{"formula": "AgTaHf(100)", "sg": "P4/nmm", "case": "13.5 Å film", "xc": "DFT (PBEsol)", "surface energy [J/m2]": 2.21}
{"formula": "Sn2Ti2Sc2O(100)", "sg": "I4/mmm", "case": "8.2 Å film", "xc": "MACE-MPA-0 (machine-learned potential)", "surface energy [J/m2]": 1.24}
{"formula": "SnAgSc(11-20)", "sg": "P-6m2", "case": "11.7 Å film", "xc": "HSE06 hybrid DFT", "remark": "doubtful: it includes the strain energy of another functional's geometry", "surface energy [J/m2]": 1.05}
{"formula": "AuCa2O2Br(11-20)", "sg": "R-3m", "case": "3.8 Å film", "xc": "HSE06 hybrid DFT", "surface energy [J/m2]": 0.60}
{"formula": "PbTe2", "sg": "Pa-3", "case": "(001) surface, 7.6 Å film", "xc": "WC", "remark": "doubtful: it includes the strain energy of another functional's geometry", "surface energy [J/m2]": 0.19}
{"formula": "Ru3Mo2W(11-20)", "sg": "P-6m2", "case": "4.1 Å film", "xc": "DFT (PBEsol)", "surface energy [J/m2]": 3.06}
{"formula": "CuPt3(11-20)", "sg": "R-3m", "case": "5.4 Å film", "xc": "AM05", "remark": "doubtful: it includes the strain energy of another functional's geometry", "surface energy [J/m2]": 2.52}
{"formula": "FeCa4O5(100)", "sg": "I4/m", "case": "3.7 Å film", "xc": "DFT (PBEsol)", "surface energy [J/m2]": 0.90}
{"formula": "silver(III) oxide(110)", "sg": "Fdd2", "case": "16.2 Å film", "xc": "r2SCAN meta-GGA", "surface energy [J/m2]": 1.59}
{"formula": "Sc5CoAg4", "sg": "P4/mmm", "case": "(110) surface, 4.6 Å film", "xc": "r2SCAN meta-GGA", "surface energy [J/m2]": 1.26}
{"formula": "FeGeO3 clinopyroxene", "sg": "C2/c", "case": "(001) surface, 5.0 Å film", "xc": "r2SCAN+rVV10", "remark": "doubtful: it includes the strain energy of another functional's geometry", "surface energy [J/m2]": 1.07}
{"formula": "Ga2Co3Fe(101)", "sg": "P4/mmm", "case": "5.4 Å film", "xc": "PBEsol+SOC", "remark": "doubtful: it includes the strain energy of another functional's geometry", "surface energy [J/m2]": 2.60}
{"formula": "FeCo2Ni4", "sg": "R3m", "case": "(11-20) surface, 3.7 Å film", "xc": "EAM (force field)", "surface energy [J/m2]": 2.10}
{"formula": "AcCN2F(010)", "sg": "P21/m", "case": "10.3 Å film", "xc": "mBEEF", "remark": "doubtful: it includes the strain energy of another functional's geometry", "surface energy [J/m2]": 0.67}
{"formula": "Ag2RhF8(100)", "sg": "C2/m", "case": "4.8 Å film", "xc": "r2SCAN meta-GGA", "remark": "doubtful", "surface energy [J/m2]": 0.26}
{"formula": "HgAg2SiSe3Te(010)", "sg": "Cm", "case": "16.7 Å film", "xc": "HISS+SOC", "remark": "doubtful: it includes the strain energy of another functional's geometry", "surface energy [J/m2]": 0.25}